## yttrium replacing Hf at the (100) twin boundary in monoclinic HfO2, charge number -1, interfacial solute concentration of one atom per 1.10 nm^2
DFT-r2SCAN results
remark: not checked against measurements; no finite-size charge correction
segregation energy from a substitutional site in bulk HfO2 (negative if bound) (most stable site): -0.06 eV